{"compound": "Ag2Zn7", "space_group": "P-31m", "system": "Cd substituting for Ag, 1 in 6", "method": "DFT (r2SCAN)", "substitutional energy [eV]": 0.43}
{"compound": "scheelite-type strontium chromate (001)", "system": "6.1 Å film", "method": "DFT (r2SCAN)", "ionization energy [eV]": 7.28}
{"compound": "CoTi3Zr3Se2", "space_group": "No. 189", "method": "DFT (PBEsol)", "bulk modulus B [GPa]": 145}
{"compound": "SnSi3O8", "space_group": "P3m1", "method": "EV93", "remark": "doubtful", "mh* (harmonic average over directions) [m₀]": 2.309}
{"compound": "SnAlCuSe4", "space_group": "No. 82", "method": "hybrid DFT (HSE06)", "computed largest spacing between adjacent energy levels near the Fermi level [eV]": 1.776, "computed energy gap between occupied and unoccupied states [eV]": 1.776, "experiment": "SnAlCuSe4 (tetragonal): band gap 1.9 eV"}
{"compound": "Pb2SO4F2", "space_group": "C2/c", "system": "Cl substituting for F, 1 in 8", "method": "hybrid DFT (HSE06)", "computed largest spacing between adjacent energy levels near the Fermi level [eV]": 5.000, "computed energy gap between occupied and unoccupied states [eV]": 5.000}
{"compound": "AlCuNb (100)", "space_group": "No. 107", "system": "4.3 Å film", "method": "hybrid DFT (HSE06)", "remark": "doubtful: it includes the strain energy of another functional's geometry", "surface energy γ [J/m2]": 2.15}
{"compound": "AlZn8Pt6 (0001)", "space_group": "No. 148", "system": "10.3 Å film", "method": "optPBE-vdW", "remark": "doubtful: it includes the strain energy of another functional's geometry", "surface energy γ [J/m2]": 1.16}
{"compound": "MgMn2F6", "space_group": "R-3", "system": "(0001) surface, 15.2 Å film", "method": "r²SCAN+rVV10", "largest single-site spin moment (m_max) [Bohr magnetons]": 4.404}
{"compound": "Al2InBN4", "space_group": "No. 111", "system": "neutral V(N), 32-atom cell", "method": "hybrid DFT (HSE06)", "maximum host-atom displacement Δr_max [Å]": 0.429}
{"compound": "vanadium aluminum carbide MAX phase", "space_group": "No. 194", "system": "Cr(Al), 25% Cr", "method": "DFT (r2SCAN)", "electronic DOS in a window of about ±0.4 eV centered on the Fermi energy [states/eV per atom]": 0.544}
{"compound": "AlTi2LaO6", "space_group": "No. 26", "system": "neutral V(O) (site 3 of 4), 40-atom cell, from the pure elements", "method": "MACE-MPA-0 (machine-learned potential)", "energy of formation [eV]": 6.11}
{"compound": "MoSc2MgO6", "space_group": "No. 146", "system": "neutral Sc(Mo), 40-atom cell", "method": "DFT (r2SCAN)", "avg. 1NN radial relaxation around the defect (+ outward, − inward) [Å]": 0.063, "maximum host-atom displacement Δr_max [Å]": 0.096}
{"compound": "AgMn2Hf3 (110)", "space_group": "No. 123", "system": "4.4 Å film", "method": "WC", "computed VBM–CBM gap [eV]": 0.00}
{"compound": "magnesium sesquicarbide", "space_group": "No. 12", "system": "Sn(Mg), 1 in 24", "method": "hybrid DFT (HSE06)", "computed largest spacing between adjacent energy levels near the Fermi level [eV]": 1.707, "computed energy gap between occupied and unoccupied states [eV]": 1.707}
{"compound": "SnCd3K2P4 (010)", "space_group": "No. 8", "system": "8.6 Å film", "method": "DFT (PBEsol)", "computed VBM–CBM gap [eV]": 0.54}
{"compound": "Ni3GeSi2", "system": "(001) film, about 8 Å thick ({101} on the underlying tetragonal axes)", "method": "DFT (PBEsol)", "electronic DOS in a window of about ±0.2 eV centered on the Fermi energy [states/eV per atom]": 0.473}
{"compound": "CuAuZr", "system": "thin film exposing the (100) face, about 8 Å thick, with Pt for the outermost Au", "method": "WC", "remark": "doubtful", "magnetic moment per atom [Bohr magnetons per atom]": 0.01}
{"compound": "Sn4Si4CGe7", "space_group": "P1", "system": "In substituting for Si (site 4 of 4), 1 in 8", "method": "hybrid DFT (HSE06)", "computed energy gap between occupied and unoccupied states [eV]": 0.000}
{"compound": "cesium hexafluoroaurate (11-20)", "space_group": "No. 148", "system": "8.0 Å film", "method": "hybrid DFT (HSE06)", "ionization energy [eV]": 10.45}
{"compound": "vanadium diselenide", "space_group": "No. 64", "system": "ultrathin sheet, 4 layers", "method": "rVV10", "mean nearest-neighbour (NN) spacing [Å]": 2.524, "geometric thickness (center to center of the outermost atoms) [Å]": 22.42, "avg. interlayer spacing [Å]": 6.402}
{"compound": "LaPtAs", "space_group": "I41md", "system": "(110) surface, 8.9 Å film", "method": "DFT-LDA", "remark": "doubtful: it includes the strain energy of another functional's geometry", "surface energy γ [J/m2]": 1.14}
{"compound": "Pb8S5SeTe2", "space_group": "No. 10", "system": "neutral Se(Pb) (next to 4 S and 2 Te), 32-atom cell, from the pure elements", "method": "DFT-LDA", "remark": "doubtful: it includes the strain energy of another functional's geometry", "energy of formation [eV]": 1.86}
{"compound": "PbFe2HfO6", "space_group": "Amm2", "system": "neutral O interstitial, 30-atom cell", "method": "HISS", "remark": "not the ground state", "computed largest spacing between adjacent energy levels near the Fermi level [eV]": 2.366, "computed energy gap between occupied and unoccupied states [eV]": 2.366, "total spin magnetic moment of the cell [Bohr magnetons]": 30, "largest single-site spin moment (m_max) [Bohr magnetons]": 4.033}